Q: What does DD-r2SCAN give for interstitial Fe in 4H-SiC (P63mc) (net spin 0 μB at charge +2 and 1 μB at charge +1, in a metastable form at charge +1) (remark: a lower electronic state was found; such values missed their lab check)?
A: The relaxation energy in charge state +2, from the equilibrium geometry of charge state +1 is 0.44 eV, the Huang-Rhys parameter for charge state +2, from the relaxed geometry of charge state +1 is 6.2, the effective vibrational quantum ħΩ at charge +2 along the generalized coordinate Q between charge states +2 and +1 is 64 meV, the relaxation energy in charge state +1, from the equilibrium geometry of charge state +2 is 0.41 eV, the Huang-Rhys parameter for charge state +1, from the relaxed geometry of charge state +2 is 6.0 and the effective vibrational quantum ħΩ at charge +1 along the generalized coordinate Q between charge states +2 and +1 is 61 meV.

Task: estimate the DFT (r2SCAN) result for Be_{Si} in low quartz (silica) (net spin 1 μB at charge +1 and 0 μB at charge 0) (remark: the same atoms are lower as another defect; the spin is unsure; from an extrapolated curve; such values missed their lab check).
Answer: relaxation energy in charge state +1, from the equilibrium geometry of charge state 0 0.85 eV and Huang-Rhys parameter for charge state +1, from the relaxed geometry of charge state 0 23

Task: estimate the DFT (r2SCAN) result for Te_{O} in β-gallium oxide (on the O site with 3 Ga neighbours at a mean 1.91 Å, net spin 0 μB at charge +2 and 1 μB at charge +1) (remark: a lower electronic state was found; one charge is never the lowest (negative U); such values missed their lab check).
Answer: relaxation energy in charge state +2, from the equilibrium geometry of charge state +1 1.44 eV, Huang-Rhys parameter for charge state +2, from the relaxed geometry of charge state +1 34, effective vibrational quantum ħΩ at charge +2 along the generalized coordinate Q between charge states +2 and +1 38 meV and effective vibrational quantum ħΩ at charge +1 along the generalized coordinate Q between charge states +2 and +1 31 meV

Q: What does HISS give for N_{Ga} in gallium nitride (net spin 1 μB at charge +3 and 0 μB at charge +2) (remark: such values missed their lab check)?
A: The relaxation energy in charge state +3, from the equilibrium geometry of charge state +2 is 0.75 eV, the Huang-Rhys parameter for charge state +3, from the relaxed geometry of charge state +2 is 18, the effective vibrational quantum ħΩ at charge +3 along the generalized coordinate Q between charge states +3 and +2 is 37 meV, the relaxation energy in charge state +2, from the equilibrium geometry of charge state +3 is 0.78 eV, the Huang-Rhys parameter for charge state +2, from the relaxed geometry of charge state +3 is 18 and the effective vibrational quantum ħΩ at charge +2 along the generalized coordinate Q between charge states +3 and +2 is 38 meV.

Q: What does HISS give for the Al_{Ga}–V_{O} pair in monoclinic IGZO (P2/m, no. 10) (with its cations ordered, on the O site with 1 Ga + 3 In neighbours at a mean 2.15 Å, net spin 0 μB at charge +2 and 1 μB at charge +1) (remark: one charge is never the lowest (negative U); the pair isn't bound at some charges; from an extrapolated curve; such values missed their lab check)?
A: The relaxation energy in charge state +1, from the equilibrium geometry of charge state +2 is 0.95 eV and the Huang-Rhys parameter for charge state +1, from the relaxed geometry of charge state +2 is 36.

Q: What does HISS give for Rh_{Hf} in monoclinic hafnium oxide (net spin 1 μB at charge -4 and 0 μB at charge -5) (remark: one charge is never the lowest (negative U); such values missed their lab check)?
A: The relaxation energy in charge state -4, from the equilibrium geometry of charge state -5 is 1.16 eV, the Huang-Rhys parameter for charge state -4, from the relaxed geometry of charge state -5 is 43, the effective vibrational quantum ħΩ at charge -4 along the generalized coordinate Q between charge states -4 and -5 is 22 meV, the relaxation energy in charge state -5, from the equilibrium geometry of charge state -4 is 1.36 eV, the Huang-Rhys parameter for charge state -5, from the relaxed geometry of charge state -4 is 54 and the effective vibrational quantum ħΩ at charge -5 along the generalized coordinate Q between charge states -4 and -5 is 21 meV.

Task: estimate the hybrid DFT (HSE06) result for P on Al's site in alpha-Al2O3 (R-3c) (net spin 1 μB at charge +1 and 0 μB at charge 0) (remark: one charge is never the lowest (negative U); such values missed their lab check).
Answer: relaxation energy in charge state +1, from the equilibrium geometry of charge state 0 1.69 eV, Huang-Rhys parameter for charge state +1, from the relaxed geometry of charge state 0 23, effective vibrational quantum ħΩ at charge +1 along the generalized coordinate Q between charge states +1 and 0 66 meV, relaxation energy in charge state 0, from the equilibrium geometry of charge state +1 1.85 eV, Huang-Rhys parameter for charge state 0, from the relaxed geometry of charge state +1 26 and effective vibrational quantum ħΩ at charge 0 along the generalized coordinate Q between charge states +1 and 0 67 meV

Q: What does DD-r2SCAN give for Rh_{Zr} in monoclinic zirconia (P2_1/c, no. 14) (net spin 0 μB at charge -1 and 1 μB at charge -2) (remark: one charge is never the lowest (negative U); such values missed their lab check)?
A: The relaxation energy in charge state -1, from the equilibrium geometry of charge state -2 is 1.41 eV, the Huang-Rhys parameter for charge state -1, from the relaxed geometry of charge state -2 is 29, the effective vibrational quantum ħΩ at charge -1 along the generalized coordinate Q between charge states -1 and -2 is 44 meV, the relaxation energy in charge state -2, from the equilibrium geometry of charge state -1 is 1.26 eV, the Huang-Rhys parameter for charge state -2, from the relaxed geometry of charge state -1 is 30 and the effective vibrational quantum ħΩ at charge -2 along the generalized coordinate Q between charge states -1 and -2 is 37 meV.

Q: What does HISS give for F_{i} in zinc-blende Si0.5Ge0.5 (an ordered alloy, net spin 0 μB at charge +1 and 1 μB at charge 0) (remark: the same atoms are lower as another defect; one charge is never the lowest (negative U); from an extrapolated curve; such values missed their lab check)?
A: The relaxation energy in charge state 0, from the equilibrium geometry of charge state +1 is 0.24 eV and the Huang-Rhys parameter for charge state 0, from the relaxed geometry of charge state +1 is 14.

Task: estimate the DD-r2SCAN result for C_{i} in beta-silicon nitride (P6_3/m, no. 176) (net spin 1 μB at charge +1 and 2 μB at charge 0, in a metastable form at charge +1) (remark: such values missed their lab check).
Answer: relaxation energy in charge state 0, from the equilibrium geometry of charge state +1 2.83 eV

Task: estimate the DD-r2SCAN result for Ru_{C} in cubic carbon (Fd-3m, no. 227) (net spin 0 μB at charge 0 and 1 μB at charge -1) (remark: such values missed their lab check).
Answer: relaxation energy in charge state 0, from the equilibrium geometry of charge state -1 0.36 eV, Huang-Rhys parameter for charge state 0, from the relaxed geometry of charge state -1 10, effective vibrational quantum ħΩ at charge 0 along the generalized coordinate Q between charge states 0 and -1 36 meV, relaxation energy in charge state -1, from the equilibrium geometry of charge state 0 0.29 eV, Huang-Rhys parameter for charge state -1, from the relaxed geometry of charge state 0 8.9 and effective vibrational quantum ħΩ at charge -1 along the generalized coordinate Q between charge states 0 and -1 32 meV

Task: estimate the hybrid DFT (HSE06) result for Hg_{Ge} in germanium (net spin 2 μB at charge 0 and 1 μB at charge -1) (remark: the spin is unsure; less sure for a partly filled level; depends on the cell's size; such values missed their lab check).
Answer: relaxation energy in charge state 0, from the equilibrium geometry of charge state -1 0.03 eV, Huang-Rhys parameter for charge state 0, from the relaxed geometry of charge state -1 2.5, effective vibrational quantum ħΩ at charge 0 along the generalized coordinate Q between charge states 0 and -1 13 meV, relaxation energy in charge state -1, from the equilibrium geometry of charge state 0 0.04 eV, Huang-Rhys parameter for charge state -1, from the relaxed geometry of charge state 0 2.9 and effective vibrational quantum ħΩ at charge -1 along the generalized coordinate Q between charge states 0 and -1 15 meV